{"formula": "orthorhombic La2ScZrPt2", "sg": "Ibam", "xc": "DFT (r2SCAN)", "distance between the nearest zirconium and platinum atoms [Å]": 2.70, "distance between the nearest scandium and platinum atoms [Å]": 2.75, "distance between the nearest lanthanum and platinum atoms [Å]": 2.89}
{"formula": "monoclinic BaPtAuBi2", "sg": "P21/m", "xc": "r²SCAN+rVV10", "average net Bader charge per Ba atom [e]": 1.32, "average net Bader charge per Pt atom [e]": -1.09, "average net Bader charge per Au atom [e]": -0.66, "average net Bader charge per Bi atom [e]": 0.21}